First-principles data

Within r2SCAN, the Σ29 (423)[11-2] symmetric tilt grain boundary in CsCl-type RuAl (remark: not checked against measurements) is found to have a work of separation of 4.03 J/m². the aqueous oxidation of the Si-Si bond of Si(AsH2)(SiH3)(OH)-SiH3 (a cluster model of silicon with arsenic) by H2O2 (1 M etchant, +3 explicit H2O, multi-step oxidation) was studied in ωB97M-V/SMD//B3LYP-D4 (remark: this method missed its lab check), where its gas-phase electronic part of the Gibbs energy barrier at 25 °C equals 16.2 kJ/mol, its continuum solvation part of the Gibbs energy barrier at 25 °C equals 33.9 kJ/mol, its zero-point part of the Gibbs energy barrier at 25 °C equals 2.7 kJ/mol, its thermal enthalpy part of the Gibbs energy barrier at 25 °C equals -2.3 kJ/mol and its entropic (-TΔS) part of the Gibbs energy barrier at 25 °C equals 58.5 kJ/mol. the reaction Ru(Me-amd)2(CO)2* → Ru(CH3NC(CH3)NCH2)(Me-amd)(CO)2* + H* on Ru/Si-terminated CsCl-type RuSi(110) (Me-amd: N,N'-dimethylacetamidinate) was studied in harmonic transition-state theory on r²SCAN+rVV10//rev-vdW-DF2 (remark: the same calculation in rev-vdW-DF2 missed its lab check on barriers; no saddle, and the path may rise further), where its log10 of the forward rate constant in s⁻¹ (200 °C) equals 5.8, its log10 of the forward rate constant in s⁻¹ (300 °C) equals 7.0, its log10 of the forward rate constant in s⁻¹ (400 °C) equals 7.8, its log10 of the backward rate constant in s⁻¹ (300 °C, per site at unit coverages) equals -5.0 and its log10 of the reaction probability per collision from the gas (300 °C) equals -2.7. Within rev-vdW-DF2, O/HfN(100) adlayer system with atomic O on the mixed Hf/N termination (slab cell with a surface area of 1.03 nm²) (remark: the surface itself rearranges; the program warned about an electronic state) is found to have a work function (3.9 per nm²) of 4.18 eV and a mean Bader charge per adsorbate (3.9 per nm²) of -1.22 e. a near-interface Ge2O≡Ge• center with added F in HfO$_2$/Ge(001) (bottom interface Ge(001)/HfO$_2$, no. 2, 0.3 Å on the Ge side) was studied in HISS (remark: one site in one model; the site was built around H, so may be tight; a lower structure may be missing; not checked against measurements), where its binding energy (positive if bound) relative to a free F atom (charge 0 before and after) equals 4.48 eV, its binding energy (positive if bound) relative to a free F atom (Fermi level at the VBM of Ge) equals 4.48 eV, its binding energy (positive if bound) relative to a free F atom (Fermi level at mid-gap of Ge) equals 4.29 eV and its binding energy (positive if bound) relative to a free F atom (Fermi level at the CBM of Ge) equals 3.82 eV. Au on C's site in 4H-SiC (space group P63mc) (on the 2b site with 4 Si neighbours at a mean 1.88 Å) was studied in HSE06, where its distance from the Au atom to its nearest neighbour, Si (charge +3) equals 2.31 Å, its displacement of the Au atom from the lattice site (charge +3) equals 0.01 Å, its distance from the Au atom to its nearest neighbour, Si (charge +2) equals 2.28 Å, its displacement of the Au atom from the lattice site (charge +2) equals 0.13 Å, its distance from the Au atom to its nearest neighbour, Si (charge +1) equals 2.24 Å and its displacement of the Au atom from the lattice site (charge +1) equals 0.19 Å. Cu(111) with adsorbed ZrF$_4$ and no other surface species or termination layer (coverage 1.14 × 10¹⁴ cm⁻², molecular state) was studied in vdW-DF2 (remark: the same calculation in r2SCAN+rVV10 missed its lab check), where its adsorption energy (negative if bound) equals -0.31 eV. The reaction MoCl5 → MoCl4* + Cl* at a full inhibitor layer of acetylacetone (enol) (bound by Hacac → C5H7O2* + ½ H2; 2.7 per nm²), less one molecule per cell, on bare Co(0001) slab (lateral cell area 1.47 nm², under 10 Pa of gas) was studied in transition-state theory on rev-vdW-DF2//r²SCAN+rVV10 (remark: not checked against measurements; with estimated vibrations), where its Arrhenius activation energy of the reaction from the adsorbed state (400 °C) equals 1.00 eV, its log10 of the rate constant of the reaction from the adsorbed state in s⁻¹ (400 °C) equals 5.7, its log10 of the reverse rate constant in s⁻¹ (400 °C) equals 10.4 and its log10 of the forward rate per site in s⁻¹, ignoring the reverse reaction (400 °C) equals 4.1.